DFT results

| formula | system | functional | remark | result |
|---|---|---|---|---|
| a 6-layer stack of InSe in AbbA BccB AbbA BccB AbbA BccB stacking | sites lettered from the bottom, anions in capitals | HSE06 on r2SCAN+rVV10 geometries | not checked against measurements | fraction of the VBM state localized on layer 6 from the bottom 7 %; energy of the conduction band bottom at the zone centre with the top-side vacuum level set to zero -4.469 eV; CBM weight on layer 1 from the bottom 10 %; CBM weight on layer 2 from the bottom 18 %; CBM weight on layer 3 from the bottom 23 %; CBM weight on layer 4 from the bottom 23 % |
| vdW stack of 6 MoS₂ monolayers in AbA/BcB/CaC/AbA/BcB/CaC registry | sites labeled bottom to top, uppercase for anions and lowercase for cations | HSE06 on r2SCAN+rVV10 geometries | not checked against measurements | fraction of the VBM state localized on layer 6 from the bottom 14 %; E_C(K) − E_vac,top -4.470 eV; CBM weight on layer 1 from the bottom 100 %; CBM weight on layer 2 from the bottom 0.00 %; CBM weight on layer 3 from the bottom 0.00 %; CBM weight on layer 4 from the bottom 0.00 % |
| 6-layer stack of BN in Ab Bc Ab Bc Ab Bc stacking | sites labeled bottom to top, uppercase for anions and lowercase for cations | r2SCAN+rVV10 | not checked against measurements | fraction of the VBM state localized on layer 6 from the bottom 0.00 %; CBM energy at the M point referenced to the top-surface vacuum level -1.068 eV; CBM weight on layer 1 from the bottom 2 %; CBM weight on layer 2 from the bottom 20 %; CBM weight on layer 3 from the bottom 24 %; CBM weight on layer 4 from the bottom 38 % |
| 8-layer 3R-WS₂ (AbA BcB CaC AbA BcB CaC AbA BcB) | sites labeled bottom to top, uppercase for anions and lowercase for cations | HSE06 on r2SCAN+rVV10 geometries | not checked against measurements | fraction of the VBM state localized on layer 6 from the bottom 32 %; fraction of the VBM state localized on layer 7 from the bottom 38 %; fraction of the VBM state localized on layer 8 from the bottom 12 %; E_C(K) − E_vac,top -4.145 eV; CBM weight on layer 1 from the bottom 100 %; CBM weight on layer 2 from the bottom 0.00 % |